compound	space group	case	theory	remark	result
interstitially incorporated Mo in amorphous Y$_2$O$_3$	-	mean over cells' lowest sites	r2SCAN+rVV10 on r2SCAN geometries	not checked against measurements; a learned potential made the glass; charge or spin leaves the guest in some cells	(+1/0) level relative to the valence band maximum 3.47 eV
ZB InP	-	Si–H complex (Si$_\text{In}$–H$_\text{i}$), charge 0, atom: Si with 1 H at 1.53 Å and 4 P at 2.30 to 2.82 Å, part of the defect	HSE06 ΔSCF on r2SCAN geometries	such values missed their lab check; one k-point can split like atoms by about 0.3 eV; the frozen core may make Si's shifts 10 to 20% too large	Si 2p binding energy minus that of silicon substituting for indium in charge state +1 -0.71 eV
amorphous InGaZnO_x (In/Ga/Zn molar ratio 1/4/1)	-	O atom (bonded to 1 In and 2 Ga; 3.64 Å from the defect) at interstitial H (charge +1; as a hydroxyl; nearest metals Ga at 2.2 Å, Zn at 2.4 Å, Ga at 2.7 Å, In at 2.8 Å and In at 2.9 Å)	HSE06 on r2SCAN geometries	such values missed their lab check; a learned potential made the glass	nuclear quadrupole coupling constant C_Q of ¹⁷O -4.97 MHz
Dy2O3	Ia-3	K on Dy's site, on the 8a site with 6 O neighbours at a mean 2.28 Å	r2SCAN with HSE06 band edges	a further charge may be stable	highest thermodynamically stable charge state 0.00 e; lowest stable charge state -2 e
amorphous In-Ga oxide (In:Ga = 1:5)	-	O atom (bonded to 1 In and 2 Ga at 1.84 to 2.15 Å), defect-free, quenched sample 8	HSE06 on r2SCAN geometries	such values missed their lab check; a learned potential made the glass; the sign means little, as η is near 1	nuclear quadrupole coupling constant C_Q of ¹⁷O 4.95 MHz
amorphous In-Ga-Zn oxide (In:Ga:Zn = 2:1:2)	-	O atom (of those within 4 Å) whose 1s level changes most at an O vacancy (charge +2)	r2SCAN with half a core hole	such values missed their lab check; a learned potential made the glass; some sites include a lasting rearrangement of the glass	shift in the O K-edge absorption threshold from that of the same atom with no defect, average of the 3 sites with bonds to 2 indium and 2 zinc atoms -0.40 eV; shift in the O K-edge absorption threshold from that of the same atom with no defect, average of the 3 sites with bonds to 3 indium and 1 zinc atoms 0.09 eV; site-matched ΔE$_0$ of the O K edge onset relative to the pristine host, averaged over 4 sites bonded to 1 In, 1 Ga and 1 Zn -0.22 eV; first-moment (centroid) shift ΔE of the O K-edge absorption versus the same atom in the defect-free host, mean for 31 sites -0.09 eV; lowest value over 31 sites of the oxygen K-edge X-ray absorption centroid shift, referenced to the same atom without the defect -0.76 eV; change in centroid energy of an atom's O K-edge absorption on introducing the defect, highest of 31 sites 0.56 eV
reaction CH3* → CH2* + H* on Si-terminated NbSi2(10-12) precovered with 7.8 CH3 per nm²	-	1.53 nm² cell	r2SCAN+rVV10//rev-vdW-DF2	the same calculation in rev-vdW-DF2 missed its lab check on clean surfaces' barriers; the surface itself rearranges; the layer rearranges into a higher form than its reference, and a lower one may exist; may include a further rebuilding of the surface	forward activation barrier from the adsorbed reactant 0.66 eV; transition-state energy relative to that on the clean surface, both referenced to the gas phase 0.80 eV
interstitial Rh in a-Si:H with 10 at.% H	-	charge +1, Fermi level at mid-gap, mean over cells' lowest sites	r2SCAN	not checked against measurements; a learned potential made the glass; the glass settled further in some cells	solution energy relative to bulk Rh -1.40 eV; formation energy with μ_Rh set to the energy of an isolated Rh atom -6.81 eV
reaction Hf(CH3O)(MeCp)2(CH3)* + H* → Hf(CH3O)(MeCp)2* + CH4* on Si-terminated HfSi(210) (axes b < c < a)	-	-	RPBE//rev-vdW-DF2	this method puts whole depositions too far uphill	reaction energy at infinite separation of the adsorbed species -0.96 eV
amorphous InGaZnO_x (In/Ga/Zn molar ratio 2/1/1)	-	In atom (bonded to 7 O at 2.07 to 2.44 Å), defect-free, quenched sample 8	r2SCAN	such values missed their lab check, which had only other elements; a learned potential made the glass; the sign means little, as η is near 1	C_Q(¹¹⁵In) -255 MHz; electric field gradient asymmetry parameter 0.96
V_O defect in amorphous In-Ga-Zn oxide, In/Ga/Zn = 10/1/1	-	mean over samples	HISS + transition-state theory with r2SCAN prefactors	a learned potential made the glass; not checked against measurements	log₁₀(D / cm² s⁻¹) in charge state +2 at 100 °C -21.0; log₁₀(D / cm² s⁻¹) in charge state +2 at 200 °C -17.0; log₁₀(D / cm² s⁻¹) in charge state +2 at 300 °C -14.4; log₁₀(D / cm² s⁻¹) in charge state +2 at 400 °C -12.5
tetragonal (P42/nmc) Hf0.5Zr0.5O2 with Sc on 6.25% of the cation sites and H on 3.12% of the anion sites	-	stress-free, one quasi-random Hf15Zr15Sc2O62H2 cell	HSE06 on r2SCAN+rVV10 geometries	the same calculation in r2SCAN+rVV10 missed its lab check	energy above the polar orthorhombic phase (Pca2_1) 50.7 meV per formula unit
polar dissociation of an isolated Fe(CO)$_4$(PF$_3$) molecule to Fe(CO)$_3$(PF$_3$)⁻ and CO⁺ by electron impact	-	-	PBE0-D3(BJ)//ωB97X-D3(BJ)	not checked against measurements; the double hybrid and the other functionals disagree	reaction threshold energy from thermochemistry at 0 K 13.21 eV
α-quartz SiO2	P3221	C on Si's site next to Ge on Si's site, net spin 0 μB at charge 0 and 1 μB at charge -1	HISS	one charge is never the lowest (negative U)	total mass-weighted distortion ΔQ (0/-1) 5.82 amu^½ Å; maximum ionic displacement between the 0 and -1 charge states 0.69 Å
amorphous indium gallium oxide with an atomic In:Ga ratio of 1:1	-	O atom (bonded to 2 In and 1 Ga; 3.33 Å from the defect) at an O vacancy (charge +2; the missing O was bonded to 1 In and 2 Ga; nearest metals Ga at 1.7 Å, Ga at 1.8 Å, In at 2.1 Å, Ga at 2.9 Å and Ga at 3.2 Å)	r2SCAN	such values missed their lab check; a learned potential made the glass; includes a lasting rearrangement of the glass	nuclear quadrupole coupling constant C_Q of ¹⁷O 4.77 MHz; electric field gradient asymmetry parameter 0.44
near-interface H interstitial at HfO$_2$ on GaAs(110)	-	1.9 Å into the GaAs from interface 2, the lower (110) face of GaAs against HfO2, bonded to 1 As + 1 Ga at charge +1, bonded to 1 Ga at charge -1	HISS	one site in one model; includes a wider rearrangement of the stack; not converged with the cell's size; its depth differs with its charge; the same calculation in HSE06 missed its lab check	E(+1/-1) − E$_V$, with E$_V$ of GaAs 0.73 eV
initially clean anatase TiO$_2$(001) after substitution of 3.1 O atoms per nm², each by 2 Cl	-	removal of one surface atom as TiCl4(g), 1.28 nm² cell	HSE06//r2SCAN+rVV10	not checked against measurements; a rebuilt layer, which a real surface needn't reach; an upper bound; the starting surface has a lower form	lowest removal energy found among the sites, with any ligands supplied by the surface 2.05 eV
amorphous-state HfOF$_2$	-	reaction Hf* + 4 F* + 4 Ga(NMe2)3(g) → Hf vacancy + Hf(NMe2)4(g) + 4 GaF(NMe2)2(g) at a top Hf atom (originally bonded to 6 F), 1.39 nm² cell	ωB97M-V//r2SCAN+rVV10	r2SCAN+rVV10 missed its lab check on which materials etch; one site of one small amorphous model	overall ΔE per removed atom 4.99 eV
clean TiN(100) surface	-	Cl atom (bonded to Ti of the surface) of the adsorbed product of the step ZrCl4 → ZrCl3* + Cl*, coverage 0.86 per nm²	PBEsol ΔSCF on r2SCAN+rVV10 geometries	its lab check passed, but had no case like this; the product may have lower forms	BE(Cl 2p3/2) relative to the Fermi edge with single-line experimental calibration 198.02 eV
orthorhombic Hf$_{0.5}$Zr$_{0.5}$O$_2$ sandwiched between two TiN(111) electrodes with 5.6 extra O/nm²	-	Ti atom (bonded to 3 N at 2.07 to 2.13 Å and 2 O at 2.13 to 2.20 Å; 2.1 Å from the defect's centre; in the electrode's outer plane that the polarization points towards) at an O vacancy (1.5 Å outside the electrode's outer plane that the polarization points towards) in a stack	r2SCAN	one small model of the interface; the oxide has a head-to-head domain wall; includes a wider rearrangement of the stack; atoms move off their sites	Ti Bader charge (ground state) 1.46 e
bare Rh(111)	-	ordered monolayer of the thiol C10H5F17S (R-SH → RS* + ½ H2, R = 1H,1H,2H,2H-perfluorodecyl), 2.3 molecules per nm², 1 per cell	optB88-vdW on rev-vdW-DF2 geometries	not checked against measurements	average reaction energy per adsorbate (uncoated surface and gas as reference, negative = favourable) -2.96 eV
wurtzite OZn	P6$_3$mc	Ga–vacancy complex (Ga$_\text{Zn}$–V$_\text{Zn}$), net spin 1 μB at charge 0 and 0 μB at charge -1	r2SCAN	from an extrapolated curve; such barriers missed their lab check, and real ones can be far lower	classical barrier to hole trapping by the defect in charge state -1, from configuration-coordinate curves 0.00 eV
bare Ir(111)	-	ordered monolayer of the thiol C11H25NS (R-SH → RS* + ½ H2, R = 11-aminoundecyl)	rev-vdW-DF2	this kind of calculation missed its lab check	packing density with the lowest energy per molecule among 3.93, 4.49 and 5.24 3.93 molecules/nm²
lithium-doped tetragonal HfO$_2$ (space group P42/nmc) with Li on 6.25% of its cation sites and compensating vacancies on 4.69% of its O sites	-	stress-free, one quasi-random Hf30Li2O61 cell	r2SCAN+rVV10	this method missed its lab check; the tetragonal cell is distorted, and is tetragonal only on average	energy above the polar orthorhombic phase (Pca2_1) -31.8 meV per formula unit
AlSc	Pm$\bar{3}$m	Co dopant on an Al site	PBEsol on r2SCAN geometries	not checked against measurements	defect formation energy of dissolved Co, chemical potentials fixed by bulk Co and bulk Al 0.38 eV
amorphous Si2N2O with 1.7 NH2, 3.4 OH and 3.4 NH per nm²	-	etch step (*N)(*O)2SiF + HF(g) → (*N)(*O)SiF2 + *OH (HF breaking the Si-O back bond), at the Si that starts bonded to F at 1.59, O at 1.62, O at 1.62 and N at 1.70 Å, whose 1.62 Å bond breaks, 1.18 nm² cell	r2SCAN+rVV10	one patch of a glass that a learned potential made; one site of one small amorphous model; the surface is metastable, as it has a lower form	highest occupied orbital energy of the initial slab on the absolute vacuum scale -6.01 eV; energy of the lowest unoccupied state of the initial slab, referenced to vacuum -1.52 eV; outward dipole moment of the cell at the TS relative to the unreacted surface -0.22 e Å; charge q on the reacting O at the TS geometry by Hirshfeld partitioning -0.18 e
cubic BN	-	Mn dopant on a B site, charge 0, spin 2, about D2d symmetry, nucleus: B with 4 N at 1.55 to 1.57 Å, 4.44 Å from the atom with the most spin, mean of 12 alike	HSE06	the ground state is unsure; in a test radical the isotropic part was over 25% off the all-electron value	isotropic hyperfine parameter a for ¹¹B 0.02 MHz; ¹¹B anisotropic hyperfine constant b (A∥ = a + 2b) 0.28 MHz
zinc-blende ZnS(110) with 1 ML of H$_2$S (one per surface Zn), one-third dissociated into SH and H	-	band of the S-H stretch of weakly hydrogen-bonded SH2 bonded to Zn (the 4th highest in wavenumber of 4 such; one mode per cell), 1.2 nm² cell	PBEsol	-	average length of the bonds undergoing the stretching vibration 1.393 Å
reaction Al(CH3CH(CH2)CH3)3* → Al(CH3CH(CH2)CH3)2* + CH3CH(CH2)CH3* on Al/Cu-terminated η2-CuAl(001) (axes b < c < a)	-	-	rev-vdW-DF2	this method missed its lab check; a pose with a barely broken bond is lower	forward activation barrier from the adsorbed reactant 0.19 eV
diamond cubic Si	Fd-3m	O on Si's site, net spin 1 μB at charge +1 and 0 μB at charge 0	HISS	it has rearranged away from the named sites; a lower electronic state was found; one vibration describes it poorly; such barriers missed their lab check, and real ones can be far lower	classical barrier to hole trapping by the defect in charge state 0, from configuration-coordinate curves 0.05 eV
amorphous indium zinc oxide with an atomic In:Zn ratio of 1:5	-	O atom (bonded to 2 In and 2 Zn; 3.48 Å from the defect) at interstitial H (charge -1; as a hydroxyl; nearest metals Zn at 2.0 Å, Zn at 2.3 Å, Zn at 2.5 Å, Zn at 2.5 Å and Zn at 2.8 Å)	r2SCAN	such values missed their lab check; a learned potential made the glass; it may ionize in a larger cell; metals trap two of the electrons, and in HSE06 such forms are almost never as stable as charge +1	nuclear quadrupole coupling constant C_Q of ¹⁷O -1.64 MHz; electric field gradient asymmetry parameter 0.80
amorphous Al$_2$O$_3$ on an amorphous SiO$_2$ substrate	-	O atom (bonded to 2 Si at 1.61 to 1.63 Å with an angle of 151°; 3.6 Å from the defect's centre; 5.4 Å into the amorphous SiO2 from the interface) at interstitial H (charge +1; 3.3 Å into the amorphous SiO2 from the interface) in a stack	HSE06	one small model of the interface	ground-state intrinsic atomic orbital (IAO) charge on the oxygen atom -0.93 e